First-principles data

| Compound | Symmetry | System | Method | Remark | Result | measured |
|---|---|---|---|---|---|---|
| PbMg2S3 | No. 164 | - | PET-OMAD-S (machine-learned potential) | without LO-TO splitting | highest optical phonon frequency at Γ 341 cm^-1 | - |
| MgRb2I3Cl | No. 71 | - | DFT (LDA) | - | E_f -1.89 eV atom⁻¹ | - |
| CdPb2SSe2 | No. 164 | - | TM | - | calculated energy gap 0.64 eV | - |
| GaSr2O4 | No. 139 | same cell size and shape as Sr2AlO4 | LAK | doubtful: the average over energy may be far from the value at the Fermi level itself, and can even change the other way | DOS near EF (about ±0.2 eV) 1.365 states/eV per atom | - |
| Cs3TeO4F | P-43m | - | DFT-HSE06 | - | calculated minimum direct band gap 5.065 eV | - |
| Mo2AlC | R-3m | - | PET-OMat-S (machine-learned potential) | - | volume per atom 13.6 Å3/atom | - |
| Cs4HCl2Br | No. 10 | - | DFT-PBEsol | - | lowest Γ-point phonon frequency excluding acoustic modes (imaginary reported as negative) 26.94 cm^-1; average high-frequency dielectric constant 2.662; isotropically averaged refractive index n(λ → ∞) 1.632 | - |
| TaBiSrBaO6 | No. 8 | - | DFT-r2SCAN | - | calculated density 7.717 g/cm³; mean NN distance 2.138 Å; a-axis lattice constant 10.31 Å; lattice constant b 5.981 Å; lattice parameter c 6.051 Å; conventional unit cell angle β 124.9 ° | - |
| CoRuTa | No. 194 | - | DFT-r2SCAN | - | lowest Γ-point phonon frequency excluding acoustic modes (imaginary reported as negative) 93.11 cm^-1 | - |
| Al2CuIr | No. 187 | same cell size and shape as NiCuAl2 | DFT-r2SCAN | - | ρ0λ along c 6.743 10⁻¹⁶ Ω m² | - |
| ScSrSb | No. 139 | - | DFT-r2SCAN | without LO-TO splitting | highest optical phonon frequency at Γ 218 cm^-1 | - |
| PbCaTe2 | No. 166 | - | rMS-RPBEl | - | volume per atom 34.7 Å3/atom | - |
| Ruddlesden-Popper Sr3Fe2O6 | I4/mmm | - | DFT-HSE06 | not the ground state | E_f -2.39 eV atom⁻¹ | formation enthalpy -684.6 kcal/mol (298 K) |
| Ba3CaS4 | Cmmm | - | DFT-HSE06 | - | calculated minimum direct band gap 3.124 eV | - |
| ZnNiCaSi2 | No. 119 | - | HSE12s | - | C33 194.7 GPa; C44 65.16 GPa; isotropic Poisson ratio (VRH) 0.246; aggregate compressional wave velocity VP 6.226 km s⁻¹; vt (polycrystal) 3.613 km s⁻¹; elastic-constant Debye temperature TD 470.6 K | - |
| Ga4YBN6 | No. 156 | - | SevenNet-l3i5 (machine-learned potential) | - | lowest Γ-point phonon frequency excluding acoustic modes (imaginary reported as negative) -173.4 cm^-1 | - |